Computed values

r²SCAN gives the (010) surface plane of monoclinic BeS (beryllium sulfide) (#9) an ionization energy of 5.32 eV.

r2SCAN+rVV10 predicts that the (110) surface plane of tetragonal Al2 Si1 Te1 (#122) has an ionization energy of 5.14 eV.

r2SCAN+rVV10 predicts that the (0001) surface plane of trigonal Ba5 F2 O4 (#164) has an ionization energy of 5.34 eV.

r2SCAN+rVV10 gives the (101) surface plane of orthorhombic Li3TlTiSe4 (lithium thallium titanium selenide) (#62) an ionization energy of 5.20 eV.

r2SCAN+U+rVV10 predicts that the (001) surface plane of triclinic B1 H2 O5 V1 (#2) has an ionization energy of 6.97 eV.

r2SCAN+rVV10 predicts that the (100) surface plane of orthorhombic B1 Cu1 S2 (#36) has an ionization energy of 5.21 eV.

r²SCAN predicts that the (100) surface plane of orthorhombic In2 O12 P3 Y1 (#74) has an ionization energy of 8.11 eV.

r2SCAN+U predicts that the (112) surface plane of monoclinic Al2 Be2 Mn1 Ni1 O8 (#14) has an ionization energy of 6.62 eV.

r2SCAN+rVV10 predicts that the (10-11) surface plane of rhombohedral Tl8TiO6 (thallium titanium oxide) (#148) has an ionization energy of 4.76 eV.

r2SCAN+rVV10 gives the (110) surface of BaAl2Si4S12 (P4/mcc) an ionization energy of 5.36 eV.

r2SCAN+rVV10 predicts that the (111) surface of Li3GdN2 (Ia-3) has an ionization energy of 2.39 eV.

r²SCAN predicts that the (100) surface plane of cubic Mg2 O4 Si1 (#227) has an ionization energy of 7.76 eV.

r²SCAN predicts that the (001) surface plane of tetragonal Cl1 Ho1 O4 W1 (#129) (remark: 4f levels left out) has an ionization energy of 8.45 eV.

r²SCAN predicts that the (01-1) surface plane of triclinic H10 Mg1 Rb2 Si2 Zn2 (#2) has an ionization energy of 5.44 eV.

r2SCAN+rVV10 gives the (210) surface plane of orthorhombic B1 Cu3 S3 (#62) an ionization energy of 5.27 eV.

r2SCAN+rVV10 predicts that the (001) surface plane of monoclinic Ca2RuCl6 (calcium ruthenium chloride) (#12) has an ionization energy of 5.78 eV.

r²SCAN gives the (010) surface of CaTa2O6 (Pbcn) an ionization energy of 7.53 eV.

r2SCAN+rVV10 predicts that the (001) surface plane of monoclinic TlCuSc2S4 (thallium copper scandium sulfide) (#10) has an ionization energy of 4.02 eV.

r²SCAN predicts that the (110) surface plane of tetragonal CuAlTe2 (copper aluminum telluride) (#122) has an ionization energy of 5.17 eV.

r²SCAN gives the (20-1) surface plane of monoclinic In2GaTe3 (indium gallium telluride) (#12) an ionization energy of 5.27 eV.

r²SCAN predicts that the (010) surface of Ba2V2O7 (P-1) has an ionization energy of 6.97 eV.

r²SCAN gives the (110) surface plane of orthorhombic N3 Na1 Si2 (#36) an ionization energy of 4.54 eV.

r2SCAN+rVV10 gives the (100) surface plane of tetragonal Li7BiS2 (lithium bismuth sulfide) (#92) an ionization energy of 3.92 eV.

r2SCAN+rVV10 gives the (001) surface plane of NbS3-I an ionization energy of 5.08 eV.

GGA-PBEsol gives the (10-14) surface plane of rhombohedral MgTiN2 (magnesium titanium nitride) (#166) an ionization energy of 4.23 eV.

r²SCAN predicts that the (102) surface plane of orthorhombic In1 O10 Ta1 Ti2 Zn2 (#57) has an ionization energy of 6.72 eV.

r²SCAN predicts that the (130) surface plane of orthorhombic Cl1 I4 K1 Sn2 (#63) has an ionization energy of 5.69 eV.

r²SCAN predicts that the (010) surface plane of orthorhombic ZnBe2O3 (zinc beryllium oxide) (#36) has an ionization energy of 6.74 eV.

r2SCAN+rVV10 gives the (010) surface of DyAl3C3 (Pbca) (remark: 4f levels left out) an ionization energy of 4.02 eV.

r2SCAN+rVV10 predicts that the (110) surface plane of cubic K3 O3 Sb1 (#198) has an ionization energy of 4.13 eV.

r²SCAN predicts that the (100) surface plane of triclinic Rb3AlO3 (rubidium aluminum oxide) (#2) has an ionization energy of 2.19 eV.

r²SCAN gives the (110) surface plane of tetragonal AgAlHfSe4 (silver aluminum hafnium selenide) (#91) an ionization energy of 5.73 eV.